* MnAl (space group Pm-3m, #221), +2% biaxial strain in the (111) plane, other dimensions held: DFT-PBEsol density of states within about 0.2 eV of the Fermi energy 1.077 states/eV per atom, mean Fermi speed 2.488 10⁵ m/s, DOS spin polarization near E_F -80.70 %, max. atomic spin moment m_s 1.870 μ_B, strain-induced change in total energy 11.69 meV/atom, average in-plane stress (tensile positive) 7.271 GPa [lab value: unstrained MnAl (τ, P4/mmm): ordered moment 1.94 μB (for Mn)]
* PtAl4Si (space group P4/mmm, #123): SCAN+rVV10 heat of formation -0.6 eV/atom
* BaAu2P4 (space group Fddd, #70): DFT-PBEsol lowest zone-center optical phonon frequency (negative if imaginary) 16.82 cm-1
* NaBiHf2O6 (space group Imm2), -2% uniaxial strain along [001]: DFT (r2SCAN) lowest zone-center optical phonon frequency (negative if imaginary) 34.01 cm-1
* ordered Zn0.25Hg0.75Te (space group P-43m, #215): DFT-PBEsol (remark: without LO-TO splitting) highest optical phonon frequency at Γ 165 cm-1
* Ba2LuPO6 (space group Fm-3m): SCAN (remark: doubtful) orientationally averaged effective hole mass (harmonic average) 1.850 m₀
* Ir4Mg4AlB (space group C2/m, #12): hybrid DFT (HSE06) density of states within about 0.2 eV of the Fermi energy 0.272 states/eV per atom
* alpha-quartz SiO2, +2% biaxial strain in the (0001) plane: PET-OMAD-S (machine-learned potential) lattice thermal conductivity (κ_xx + κ_yy + κ_zz)/3 at 300 K 3.972 W/(m K), in-plane (⊥ c) lattice thermal conductivity at 300 K 3.371 W/(m K), c-axis phonon thermal conductivity κ_ph at T = 300 K 5.175 W/(m K), κ_l,avg (300 K, no isotope scattering) 3.980 W/(m K) [lab value: unstrained SiO2 (low quartz, P3121): thermal conductivity 10.4 W/(m K) (single crystal, along c, 298 K); unstrained SiO2 (quartz, P3121): thermal conductivity 7.1 W/(m K) (approximate value for the rock-forming mineral); unstrained SiO2 (α-quartz, P3121): thermal conductivity 6.8 W/(m K) (single crystal, in the basal plane, 273 K)]